Compound, Symmetry, Case, Theory, Remark, Result
aqueous-phase HCl attack that cleaves the In–O bond of the In-silicate model cluster In(OH)₂(H₂O)-OSi(OH)₃, -, "1 M pre-complexed etchant, +3 explicit H2O, new metal-ligand bond forms first", LC-ωPBE-D3(BJ)/SMD//B3LYP-D4, "this method missed its lab check; includes the metal's uptake of water; the metal may hold too few waters; forms with a further bridge, which can be much lower, were left out", "Gibbs energy of the reactant complex relative to the separated reactants (25 °C) -71.6 kJ/mol; Gibbs energy of the first transition state relative to the separated reactants (In-Cl forms, 25 °C) -49.4 kJ/mol; Gibbs energy of the first intermediate relative to the separated reactants (with the bond whole and a new group other than water on the metal, 25 °C) -83.1 kJ/mol; Gibbs energy of the second transition state relative to the separated reactants (2 H transfers, 25 °C) -61.6 kJ/mol; Gibbs energy of the second intermediate relative to the separated reactants (with the bond whole and a new group other than water on the metal, 25 °C) -69.3 kJ/mol; Gibbs energy of the third transition state relative to the separated reactants (In-O breaks, 25 °C) -54.3 kJ/mol"
amorphous ZrO2 on amorphous SiO2, -, Si atom (bonded to 3 O at 1.54 to 1.56 Å; 2.2 Å from the defect's centre; 3.6 Å into the amorphous SiO2 from the interface) at an O vacancy (charge +2; 3.1 Å into the amorphous SiO2 from the interface) in a stack, HSE06 ΔSCF, atoms' shifts narrowly missed their lab check; one small model of the interface; the frozen core made Si's shifts 12% too large in test molecules, core-level Si 2p binding-energy shift (relative to the mean line inside the amorphous SiO2 without the defect) 2.20 eV
4H-SiC, -, "scandium-for-silicon substitution next to a native carbon interstitial, 4H polytype, charge -2, spin 1/2, on the quasi-cubic site of Si, about Cs symmetry, nucleus: C with 4 Si at 1.87 to 1.90 Å, 3.04 Å from the atom with the most spin, mean of 2 alike", PBEsol on HSE06 geometries, -, isotropic ¹³C hyperfine coupling a 23.3 MHz; axial ¹³C hyperfine coupling b (A∥ = a + 2b) 1.13 MHz; net spin on the atom (in its Voronoi cell) 0.014 electrons
loss of H from Rh(acac)(CO)₂* to give Rh(CH₃C(O)CHC(CH₂)O)(CO)₂* and H* on Rh(211) precovered by Al at 5.6 per nm², -, "1.78 nm² cell, acac: acetylacetonate", optB88-vdW//rev-vdW-DF2, the same calculation in rev-vdW-DF2 missed its lab check on clean surfaces' barriers, energy of the transition state relative to the gas-phase reactant -4.29 eV
Si–N bond breaking mediated by two HF in the SiCN model compound Si(CH₃)(NH₂)₂-NHSiH₃ in water, -, "3 more waters included explicitly, 1 mol dm⁻³ etchant with its components already associated, proceeds associatively", ωB97M-V/C-PCM//B3LYP-D4, "this method missed its lab check; in ωB97M-V/SMD it lies below a neighboring minimum, so is no barrier from that side", "Gibbs energy of the first transition state relative to the separated reactants (Si-F forms, 25 °C) 16.1 kJ/mol; Gibbs energy of the second transition state relative to the separated reactants (2 H transfers, 25 °C) -33.7 kJ/mol"
ordered Mg₀.₇₅Cd₀.₂₅Te, "P-43m, No. 215", "oxygen-for-tellurium substitution, alloy with ordered site occupancies", r2SCAN+rVV10 with HSE06 band edges, a charge may not be stable, highest stable charge 1 e; lowest stable charge -2 e
ordered Hf₀.₅Zr₀.₅O₂, "Pc, No. 7", "lanthanum-for-zirconium substitution next to a lanthanum-for-zirconium substitution, polar orthorhombic phase, Hf and Zr in alternate (001) planes, charge -1, spin 1/2, about C1 symmetry, nucleus: Hf with 7 O at 2.00 to 2.36 Å, 2.08 Å from the atom with the most spin", hybrid DFT (HSE06), this charge is never the stable one; the isotropic part lacks core polarization, principal ¹⁷⁷Hf hyperfine value (smallest in size) -22.0 MHz; principal ¹⁷⁷Hf hyperfine value (middle in size) -22.5 MHz; principal ¹⁷⁷Hf hyperfine value (largest in size) -25.2 MHz
adsorbate-free Ag(111), -, "C atom (in C2H5Zn; bonded to 2 H, C and Zn) of the adsorbed product of the step ZnEt2 → ZnEt* + Et*, at a coverage of 0.87/nm²", r2SCAN ΔSCF on r2SCAN+rVV10 geometries, "its lab check passed, but had no case like this; the product may have lower forms", "core-level C 1s binding energy (from the Fermi level, calibrated to one measured line) 283.24 eV"
amorphous oxide of In and Ga in the atomic ratio 1:5, -, "Ga atom (bonded to 4 O; 2.91 Å from the defect) at interstitial H (charge -1; as H on metal; nearest metals Ga at 1.5 Å, In at 2.5 Å, Ga at 2.8 Å, Ga at 2.9 Å and Ga at 3.2 Å)", DFT (r2SCAN), "not checked against measurements; a learned potential made the glass; usually not the lowest form at this charge; without the cell's charged background, about 0.2 eV higher per unit of positive charge; with the core hole its sign may differ", initial-state Ga 1s binding-energy shift (relative to its element's mean in the defect-free film) -0.17 eV; initial-state Ga 1s binding-energy shift (relative to the same atom without the defect) 0.05 eV
alpha-Al2O3, R-3c, "Ag on Al's site, net spin 1 μB at charge -1 and 0 μB at charge -2", DD-r2SCAN, such values missed their lab check, vertical emission energy if radiative (electron capture at charge -1) 3.84 eV; vertical photoionization energy (electron release from charge -2) 7.02 eV; vertical emission energy if radiative (hole capture at charge -2) 3.13 eV; vertical photoionization energy (hole release from charge -1) 6.31 eV
amorphous oxide of In and Ga in the atomic ratio 1:2, -, "O atom (neighbours Ga at 1.84 Å (which has 5 O), Ga at 1.85 Å (5 O), In at 2.17 Å (6 O)), defect-free quenched configuration #6, spectral broadening 1 eV, measured ZnO peak used as the energy calibration standard", LAK with a full core hole on r2SCAN geometries, such values missed their lab check; a learned potential made the glass, onset of the O K-edge absorption (where the cross-section reaches 0.25 Mb) 532.37 eV; centroid of the O K-edge absorption (over 528 to 548 eV) 538.93 eV; peak energy of the O K-edge absorption (1st of 3 peaks) 534.6 eV; peak energy of the O K-edge absorption (2nd of 3 peaks) 536.4 eV; peak energy of the O K-edge absorption (3rd of 3 peaks) 540.8 eV
amorphous In-Zn oxide (In:Zn = 1:3), -, "O atom (bonded to 2 In and 1 Zn; 3.20 Å from the defect) at an O vacancy (charge +2; the missing O was bonded to 4 Zn; nearest metals Zn at 1.9 Å, Zn at 2.1 Å, Zn at 2.4 Å, Zn at 2.9 Å and Zn at 2.9 Å)", DFT (r2SCAN), such values missed their lab check; a learned potential made the glass, quadrupole coupling C_Q of ¹⁷O 5.11 MHz; field-gradient asymmetry η 0.79
amorphous oxide of In and Ga in the atomic ratio 3:1, -, "O atom (bonded to 4 In; 3.93 Å from the defect) at interstitial H (charge +1; as a hydroxyl; nearest metals In at 2.4 Å, In at 2.6 Å, In at 2.6 Å, In at 2.8 Å and In at 2.9 Å)", DFT (r2SCAN), "not checked against measurements; a learned potential made the glass; without the cell's charged background, about 0.2 eV higher per unit of positive charge; with the core hole its sign may differ", initial-state O 1s binding-energy shift (relative to its element's mean in the defect-free film) -0.02 eV; initial-state O 1s binding-energy shift (relative to the same atom without the defect) 0.28 eV
solid Al2(OSiMe3)2Cl4, -, "molecular solid crystallizing in P21/c, primitive cell containing 2 formula units", r2SCAN-D4//rev-vdW-DF2, "the same calculation in rev-vdW-DF2 missed its lab check on differences between like compounds; melting and decomposition are ignored; this method overstates metal-organics' vapor pressures, on average over tenfold", log10 of the vapor pressure in Pa (25 °C) 0.9
"fluorinated monoclinic HfO2(-111), with 18.3 F per nm²", -, "C atom (bonded to H, 2 C and Co; one of 5 alike) of intact adsorbed CoCp(CO)2, coverage 0.76 per nm²", r2SCAN+rVV10, "the surface is metastable, as it has a lower form; a bond of the surface opens", bond length C-H 1.08 Å; shortest bond length C-C 1.43 Å; longest bond length C-C 1.44 Å; bond length C-Co 2.04 Å; height above the adsorbate-free surface's top heavy atom 2.3 Å
elementary step SiH₂OC(CH₃)(CHC(CH₃)(O))* → SiHOC(CH₃)(CHC(CH₃)(O))* + H* over the Ir(100) slab, -, -, harmonic transition-state theory on optB88-vdW//rev-vdW-DF2, the same calculation in rev-vdW-DF2 missed its lab check on barriers; the saddle is mainly another motion than the bond's breaking, "log10 of the forward rate constant in s⁻¹ (200 °C) 10.8; log10 of the forward rate constant in s⁻¹ (300 °C) 11.2; log10 of the forward rate constant in s⁻¹ (400 °C) 11.5; log10 of the backward rate constant in s⁻¹ (300 °C, per site at unit coverages) 1.3"
"(Sr,Nb)-codoped HfO₂ in the non-polar Pbcn phase, with Sr on 6.25% and Nb on 12.5% of cation sites", -, "relaxed lattice parameters and positions (zero stress), one Hf₂₆Nb₄Sr₂O₆₄ SQS, no configurational averaging", HSE06 on r2SCAN+rVV10 geometries, not checked against measurements, energy relative to the polar Pca21 phase -25.7 meV per formula unit
all-amorphous Al₂O₃-on-InGaZn₄O₇ stack, -, O atom (bonded to 2 Zn at 1.89 to 1.96 Å and 1 In at 2.01 Å; 4.7 Å from the defect's centre; 6.3 Å into the amorphous InGaZn4O7 from the interface) at N on O's site with added H (charge 0; 6.8 Å into the amorphous InGaZn4O7 from the interface) in a stack, r2SCAN ΔSCF on HSE06 geometries, atoms' shifts narrowly missed their lab check; one small model of the interface; includes a wider rearrangement of the stack, core-level O 1s binding-energy shift (relative to the mean line inside the amorphous InGaZn4O7 without the defect) -0.50 eV
"antipolar orthorhombic (Pbca) ZrO2 with Al on 12.5% of the cation sites and compensating vacancies on 3.12% of the O sites, with the dopants clustered on neighbouring sites", -, "relaxed lattice, Zr₂₈Al₄O₆₂ simulation cell", DFT-PBEsol, not checked against measurements, shortest edge of the pseudocubic cell 4.979 Å; middle edge of the pseudocubic cell 5.006 Å; longest edge of the pseudocubic cell 5.212 Å
zinc-blende GaP, F-43m, "Ga on P's site, charge +1, spin 3/2, about Td symmetry, nucleus: P with 4 Ga at 2.35 to 2.36 Å, 7.72 Å from the atom with the most spin, mean of 12 alike", PBEsol on HSE06 geometries, the ground state is unsure, net spin on the atom (in its Voronoi cell) 0.018 electrons
a single Rh adatom at an A step (with a square microfacet) of Pd(111), -, -, DFT-PBEsol, "the adatom is metastable, as it's lower once it enters or rearranges the surface", distance to the nearest Pd atom (at the step's foot) 2.51 Å; Bader charge (at the step's foot) 0.11 e; magnitude of its Hirshfeld spin moment (at the step's foot) 0.84 μB
Y diffusion along the symmetric tilt grain boundary of hcp Ru with boundary plane (10-11) and tilt axis [1-210], -, -, DFT-PBEsol, the same calculation in r2SCAN missed its lab check, "activation energy including any defect formation (along [1-210]) 3.71 eV; activation energy including any defect formation (along [10-1-2]) 4.47 eV; activation energy in the easiest direction minus the bulk's -0.89 eV; activation energy in the easiest direction minus the bulk's, plus the segregation energy -1.68 eV"
amorphous oxide of In and Ga in the atomic ratio 2:1, -, "O atom (bonded to 4 In; 2.86 Å from the defect) at an O vacancy holding one H (charge +1; as H on metal; the missing O was bonded to 4 In; nearest metals In at 2.2 Å, In at 2.2 Å, In at 2.4 Å, In at 2.6 Å and In at 3.6 Å)", LAK on r2SCAN geometries, such values missed their lab check; a learned potential made the glass, quadrupole coupling C_Q of ¹⁷O 2.82 MHz
hydroxylated α-cristobalite SiO₂(101) with 4.9 single silanols per nm², -, "reaction O-Fe(C5H5)* + H2 → O-FeH* + CpH (co-reactant's ligand exchange; following O-H* + FeCp2 → O-Fe(C5H5)* + CpH; the grafted Fe is bonded to one O and one OH of the surface), surface cell area 1.63 nm²", RPBE//r2SCAN+rVV10, not checked against measurements, "adsorption energy before reaction (negative if bound) 0.19 eV; reaction energy (from the separated reactants to the separated products) 0.89 eV; reaction energy (from the separated reactants to the adsorbed products, before desorption) 0.37 eV; desorption energy of the gaseous product 0.52 eV"
the gas-phase insertion ReCl5 + SiCl2 → Re(SiCl3)Cl4, -, -, collision theory for hard spheres 5 Å across, "not checked against measurements; no saddle was found, and the real rate may be far lower; may be far slower at low pressure; a second search found a slower path, over a saddle", "log10 of an upper bound on the rate constant in cm³ molecule⁻¹ s⁻¹ (100 °C, high-pressure limit) -9.6; log10 of an upper bound on the rate constant in cm³ molecule⁻¹ s⁻¹ (200 °C, high-pressure limit) -9.6; log10 of an upper bound on the rate constant in cm³ molecule⁻¹ s⁻¹ (300 °C, high-pressure limit) -9.5; log10 of an upper bound on the rate constant in cm³ molecule⁻¹ s⁻¹ (400 °C, high-pressure limit) -9.5"
BN, F-43m, "interstitial Mo, neutral", PBEsol (partly with r2SCAN force constants) + T-matrix and Boltzmann transport, "the same calculation in r2SCAN missed its lab check; from a small supercell, whose images affect the defect strongly", threshold defect concentration (lowering the lattice thermal conductivity at 300 K by 10%) 1e+18 cm⁻³; threshold defect concentration (lowering the lattice thermal conductivity at 300 K by 50%) 1.5e+19 cm⁻³
SnO₂, "P4₂/mnm, No. 136", "rutile-type, (010)[001] shear, all other stress components relaxed", DFT-PBEsol, -, true shear stress (at 1.4% shear strain) 1.25 GPa; true shear stress (at 3.5% shear strain) 3.11 GPa; true shear stress (at 7% shear strain) 6.09 GPa; true shear stress (at 10.5% shear strain) 8.87 GPa; true shear stress (at 14% shear strain) 11.3 GPa; true shear stress (at 17.5% shear strain) 13.4 GPa
amorphous form of Ga₂O₃, -, "O atom (bonded to 3 Ga; 3.57 Å from the defect) at an O vacancy holding one H (charge -1; as H on metal; the missing O was bonded to 3 Ga; nearest metals Ga at 2.0 Å, Ga at 2.0 Å, Ga at 2.6 Å, Ga at 2.7 Å and Ga at 3.0 Å)", HSE06 on r2SCAN geometries, such values missed their lab check; a learned potential made the glass; metals trap two of the electrons, quadrupole coupling C_Q of ¹⁷O 5.45 MHz
gas-phase reaction Pt(Me-amd)2 + H2O → Pt(OH)(Me-amd) + HMe-amd, -, "Me-amd: N,N'-dimethylacetamidinato", transition-state theory on ωB97M-V//PBE0-D3(BJ), not checked against measurements; the saddle lies below the separated products; the barrier from the reactants' complex may be much higher, log10 of the rate per molecule in s⁻¹ under 100 Pa of the co-reactant (400 °C) -2.6
Mg_Hf in the TiN(001)/m-HfO₂(010)/TiN(001) stack with 7.5 excess O per nm², -, "in m-HfO₂, 3.1 Å from the outermost atomic plane of the electrode at interface 1, coordinated by 7 O, 9.4×10¹³ cm⁻²", DFT (r2SCAN), one site in one model; includes a wider rearrangement of the stack; only its sign was checked against measurements, shift of the electron barrier (positive if the effective work function rises) 0.31 eV
polar orthorhombic (Pca21) ZrO2 with Ga on 6.25% of the cation sites and compensating vacancies on 1.56% of the O sites, -, "clamped to the polar phase's (001) plane at 0% biaxial strain, in its own lowest orientation, one quasi-random Zr30Ga2O63 cell", DFT (LDA), not checked against measurements, energy relative to the polar Pca21 film 0.0 meV per formula unit
"substrate-free Hf₀.₅Zr₀.₅O₂ film 6 cation layers thick, cut parallel to the (-111) plane of the monoclinic P21/c crystal", -, "alternating Hf and Zr layers, bare, 2 La and 1 V_O per 44 Å² cell with La substituted for Hf, dopants in the second cation layer", r2SCAN+rVV10, not checked against measurements; includes a move of the O vacancy to the surface, mean change on doping in the bond vectors of cation layer 1 (counted from the face near the dopants) 0.80 Å; mean change on doping in the bond vectors of cation layer 2 (counted from the face near the dopants) 0.65 Å; mean change on doping in the bond vectors of cation layer 3 (counted from the face near the dopants) 0.18 Å; mean change on doping in the bond vectors of cation layer 4 (counted from the face near the dopants) 0.07 Å; mean change on doping in the bond vectors of cation layer 5 (counted from the face near the dopants) 0.03 Å; mean change on doping in the bond vectors of cation layer 6 (counted from the face near the dopants) 0.02 Å